Calculated properties

At the r²SCAN+rVV10 level, the removal of one surface atom as CCl(g) on initially bare diamond(100), with symmetric dimers (2×1), after adsorbing 4.0 HCl per nm² (1.01 nm² surface cell) (remark: not checked against measurements; an upper bound; its electronic state is in doubt; r2SCAN+rVV10's magnetism here may be an artefact) shows a removal energy (at the easiest site found, with any ligands taken from the surface) of 8.64 eV. According to LAK with a full core hole on r²SCAN geometries, an O atom (of a hydroxyl; neighbours Zn at 2.03 Å (which has 4 O), Zn at 2.12 Å (5 O), In at 2.14 Å (5 O); H at 0.995 Å; 1.0 Å from the defect) at interstitial H (charge +1; as a hydroxyl; nearest metals Zn at 2.4 Å, Zn at 2.4 Å, Zn at 2.4 Å, Zn at 2.6 Å and In at 2.7 Å) in amorphous In-Ga-Zn oxide (In:Ga:Zn = 1:1:4) (remark: such values missed their lab check; a learned potential made the glass; includes a lasting rearrangement of the glass) has a shift of the onset of the O K-edge absorption (relative to the same atom without the defect) of 1.68 eV and a shift of the centroid of the O K-edge absorption (relative to the same atom without the defect) of 1.17 eV. At the r²SCAN+rVV10 on rescaled rev-vdW-DF2 geometries level, Ni substituted for a single top-layer Si atom at the Mo/Si-terminated (110) face of the tetragonal phase of MoSi$_2$ (remark: the same calculation in rev-vdW-DF2 missed its lab check on pure metals) shows a substitution energy (Ni taken from ferromagnetic solid Ni, Si returned to solid Si) of 0.33 eV and a segregation energy (from the like site 4.5 Å deep, negative if this site is favored) of -1.64 eV. At the r²SCAN on HSE06 geometries level, F on O's site next to La on Hf's site in HfZrO4 (Pc) (polar orthorhombic phase, Hf and Zr in alternate (001) planes, charge -1, spin 1/2, on the O site with 1 Hf and 2 Zr at a mean 2.11 Å, about C1 symmetry, nucleus: Hf with 7 O at 2.05 to 2.23 Å, 3.38 Å from the atom with the most spin) shows a net spin on the atom (in its Voronoi cell) of 0.019 electrons. According to PBEsol ΔSCF on r²SCAN+rVV10 geometries, a Si atom (in C3H9O5Si; bonded to 3 O, and to O of the surface) of the adsorbed product of the step O-SiMe(OMe)2* + O3 → O-Si(OMe)2(OOOMe)* (earlier: SiMe(OMe)3 binds at O-H and loses OMe as MeOH) on α-cristobalite SiO2(101) with 4.9 single silanols per nm² (coverage 0.61 per nm²) (remark: not checked against measurements; the product may have lower forms) has a core-level Si 2p3/2 binding-energy shift (relative to Si bonded to 3 O and C in gaseous SiMe(OMe)3) of 1.14 eV. According to ωB97M-V/C-PCM//B3LYP-D4, the aqueous cleavage of the Ge-Ge bond of Ge(GeH3)(OH)2-GeH3 (a cluster model of germanium) by OH⁻ (2 further explicit waters, etchant at 1 mol/L, associative path) (remark: this method missed its lab check; the change with temperature is unreliable; ωB97M-V's barriers for Ge and SiGe are far above those from measured etch rates) has a log10 of the Eyring rate per bond in s⁻¹ (80 °C, 1 mol/L of etchant) of 5.2. At the r²SCAN level, the C_i-N_i defect pair in Ru (P6$_3$/mmc) (supercell: 96 sites, separation: 2.68 Å, shared host neighbors: 2, Ru neighbors: 6 for C, 6 for N) shows a change in the relaxation volume on pairing of -0.2 Å³, a largest displacement of a host atom of 0.22 Å, a Bader charge of C of -0.82 e, a shortest C-Ru distance of 2.00 Å, a Bader charge of N of -1.08 e and a shortest N-Ru distance of 2.00 Å. At the r²SCAN on r²SCAN+rVV10 geometries level, a C atom (in C5H5; bonded to H and 2 C, and to 2 W of the surface) of the adsorbed product of the step CoCp2 → Co(C5H5)* + C5H5* on pristine W(110) (adsorbate coverage of 0.88 per nm²) (remark: the product may have lower forms) shows a Bader charge of C (ground state) of -0.33 e, a Bader charge of C (with the core hole, counting its charge) of -1.21 e and an adsorbate's gain of Bader electrons with the core hole (which overstates the charge transfer) of 0.86. According to DFT-LDA, rs-ZnO with 8.33 cation% Na and 8.33 cation% Al (zero external stress, random alloy modelled by one Zn$_{40}$Na$_4$Al$_4$O$_{48}$ SQS) (remark: not checked against measurements) has a lattice constant a of 4.210 Å. According to HISS, an S vacancy near the interface between amorphous HfO$_2$ and monolayer MoS$_2$, HfO$_2$ on top (1.5 Å into the monolayer MoS2 from interface 1, at a site bonded to 3 Mo, Fermi level at the VBM of monolayer MoS2, against orthorhombic S8) (remark: one site in one model; a nearby site is lower; a lower state of another sort isn't counted; a broken-symmetry spin state; not checked against measurements) has a formation energy (charge -1) of 4.37 eV. At the PBEsol ΔSCF on r²SCAN+rVV10 geometries level, a surface Si atom (bonded to Si and 4 Ti, and to B of the adsorbate; 0.2 Å below the adsorbate-free surface's top heavy atom) beside intact adsorbed BMe3 on bare, unpassivated (001) surface of the C54 polymorph of TiSi$_2$ (adsorbate coverage of 0.64 per nm²) (remark: its lab check passed, but had no case like this; the thin slab distorts; the surface is metastable, as it has a lower form; a bond of the surface opens) shows a core-level Si 2p3/2 binding energy (from the Fermi level, calibrated to one measured line) of 99.05 eV and a core-level Si 2p3/2 binding-energy shift (relative to the substrate's own line) of -0.11 eV. At the LAK on r²SCAN geometries level, an H atom (neighbours Ga at 1.60 Å (which has 3 O), Ga at 1.98 Å (4 O); nearest O at 2.62 and 2.64 Å) at an O vacancy holding two H (charge 0; as two H on metals; the missing O was bonded to 3 Ga; nearest metals Ga at 1.7 Å, Ga at 2.1 Å, Ga at 2.9 Å, Ga at 3.2 Å and Ga at 3.5 Å) in Ga$_2$O$_3$ in the amorphous state (remark: such values missed their lab check, which had only other elements; a learned potential made the glass) shows a quadrupole coupling C_Q of ²H of 0.073 MHz and a field-gradient asymmetry η of 0.29.